Computed values

With WC, we obtain for Ti₂HfN₃ in I4/mmm, tetragonal a density of states N(E) averaged over approximately EF ± 0.2 eV of 0.357 states/eV per atom.
Calculations on 2H-AlN(101̄0) surface (t_film = 10.8 Å) with HSE06@PBE yield a computed VBM–CBM gap of 3.9 eV. In the lab, bulk AlN (P63mc) shows a band gap of 6.0 eV (direct).
With r2SCAN, we obtain for ordered Sn₀.₅Si₂.₅C in Cm, monoclinic a density of states N(E) averaged over approximately EF ± 0.2 eV of 0.056 states/eV per atom.
With PBE, we obtain for a free-standing 2D crystal of MoWSe₂Te₂ in Pmn2₁, orthorhombic (1L) (remark: doubtful) a vacuum work function of 4.4 eV.
Calculations on Ag₂Mg(001) surface in Cmcm, orthorhombic (t_film = 11.9 Å) with PBE yield a computed VBM–CBM gap of 0.0 eV.
Calculations on substitutional Sn on the In site in InScSi₂O₇ in C2, monoclinic (sublattice concentration 1/4) with r2SCAN yield a substitutional energy of 1.8 eV.
With PBEsol, we obtain for Sn₂SiGeO₈ in C2, monoclinic (remark: doubtful) an average distance d_avg from Si to the 4 nearest atoms of 1.647 Å and an average distance d_avg from Ge to the 4 nearest atoms of 1.776 Å.
Calculations on substitutional Sb on the Sn site (site 4 of 5) in ordered Si₀.₅Sn₀.₅ in R3m, rhombohedral (5% Sb-doped) with PBE yield a density of states N(E) averaged over approximately EF ± 0.4 eV of 0.136 states/eV per atom.